Simulation summary

Ag (single atom) / free-standing 1L h-BN with one V_B, as-landed position, N_sheet = 71 with PBC by r2SCAN+rVV10 => highest filled level relative to the vacuum (on the atom's side) -5.59 eV, lowest empty level relative to the vacuum (on the atom's side) -4.00 eV
gas-phase reaction InCl3(py) → InCl3 + pyridine, py: pyridine by ωB97M(2)//PBE0-D3(BJ) (remark: this method missed its lab check) => bond dissociation enthalpy at 298 K 140.0 kJ/mol
La2Zn5Pb (space group Cmcm), r2SCAN structure, axes a < c < b by HSE => mean Fermi velocity 4.89 ×10⁵ m/s
amorphous SiBCN with 8% H (modelled as Si28B24N54C8H10), one Ar atom by transition-state theory on PBE0-D3(BJ) on r2SCAN+rVV10 geometries (remark: not checked against measurements; the glass is a bond-switching model; may hold only below about 10^5 Pa; uncertain by an order of magnitude or more; a real film may be far more permeable) => log10 of the permeability in mol/(m s Pa) (dilute gas, 25 °C, median over 5 cells) -39.0